NiCu in Pmmn, no. 59, -0.75% biaxial strain parallel to (001) / PBEsol / V/N: 10.8 Å^3/atom
In$_4$Ga$_3$P$_2$As$_5$ in R3m, no. 160, +2.4% biaxial strain parallel to (0001) / PBE / V/N: 27.2 Å^3/atom